Simulation summary

With hybrid DFT (HSE06), we obtain for O vacancy with added H near the amorphous HfO2/amorphous InGaZnO4 interface (5.7 Å into the a-HfO2 from interface 1) (remark: one site in one model; a lower structure may be missing; the passivant doesn't stay bonded at the defect; includes a wider rearrangement of the stack; not checked against measurements) a binding energy (positive if bound) relative to interstitial H 5.6 Å into the amorphous HfO2 (Fermi level at the VBM of amorphous InGaZnO4) of 0.31 eV and a binding energy (positive if bound) relative to interstitial H 5.6 Å into the amorphous HfO2 (Fermi level at the CBM of amorphous InGaZnO4) of 0.31 eV.